formula & symmetry & case & theory & remark & result \\
\hline
AuAg & P-3m1 & - & PBEsol & - & resistivity at 300 K 3 μΩ cm \\
Ba1 Na2 Sb2 Sr1 & #115 & - & N12 & - & elastic constant C13 13.81 GPa; elastic constant C33 41.93 GPa; elastic constant C44 8.62 GPa; Poisson's ratio (Hill average) 0.299; longitudinal speed of sound in a polycrystal 3.183 km/s; transverse speed of sound in a polycrystal 1.705 km/s \\
Al1 Ga1 In2 S4 & #121 & - & r2SCAN & without LO-TO splitting & highest zone-center phonon 479 cm-1 \\
Mo2 S2 Se1 Te1 & #8 & biaxially strained by +2% in the (100) plane, cell otherwise fixed & PET-OMAD-S+D3(BJ) (machine-learned potential) & - & lowest optical phonon at the zone centre (negative if imaginary) 127.1 cm⁻¹ \\